DFT results

1. Ga$_6$AlSb$_3$As$_4$ (Imm2): r2SCAN CBM effective mass 0.04 m_e
2. SrSn$_2$Te$_3$ (P-3m1): r²SCAN+rVV10 formation energy per atom -0.8 eV per atom
3. Ti2Rh2ZnGa (C2/m): MS2 mean density of states in a window of roughly ±0.2 eV centred on E$_F$ 0.568 states/eV per atom
4. Cu$_2$AlGaO$_4$ (R-3m): GAM (remark: without LO-TO splitting) top zone-centre optical mode 722 cm-1
5. PtCu$_4$Ni$_2$ (P-1): r2SCAN volume 12 Å³/atom
6. Nb$_2$W$_2$S$_5$Se$_3$ (P3m1), under 3 GPa: rev-vdW-DF2 computed band gap 0.0 eV
7. C$_2$H$_6$Zn (P2$_1$/c), under 4 GPa: r²SCAN+rVV10 CBM effective mass 0.86 m_e
8. ZrNi$_2$Si$_2$ (I4/mmm), biaxially strained by +2% in the (001) plane, cell otherwise fixed: vdW-DF computed band gap 0.0 eV
9. PdAg2S (Cmcm): MACE-MPA-0 (machine-learned potential) (remark: without LO-TO splitting) top zone-centre optical mode 309 cm-1
10. ScNiBi$_2$ (P4/nmm), under 1.5 GPa: r2SCAN mean density of states in a window of roughly ±0.2 eV centred on E$_F$ 0.582 states/eV per atom
11. MgPt$_2$Al (P4/mmm), uniaxial [001] strain of +1%: HSE06 mean density of states in a window of roughly ±0.2 eV centred on E$_F$ 0.205 states/eV per atom, Fermi velocity averaged over the Fermi surface 10.01 10⁵ m/s
12. Nb$_2$Co$_3$Zn$_2$ (R-3m), spin-polarized, FM: r2SCAN mean density of states in a window of roughly ±0.4 eV centred on E$_F$ 0.491 states/eV per atom, near-E$_F$ spin polarization 4.02 %, maximum local spin moment 1.477 μ_B
13. SrMg$_2$P$_2$ (I4/mmm), with the lattice vectors of BaMg$_2$P$_2$: r2SCAN computed E$_g$ (direct) 1.768 eV
14. monoclinic aluminum orthoniobate, uniaxial [010] strain of +0.8%: r2SCAN (remark: doubtful) harmonic mean of the directional hole effective masses 2.983 m_e
15. hafnium germanate (Cmmm): r2SCAN harmonic mean of the directional hole effective masses 1.659 m_e, median optical excitation energy 10.10 eV
16. Hf$_2$PtTe$_6$ (R-3): HSE06+D3(BJ) computed E$_g$ (direct) 0.723 eV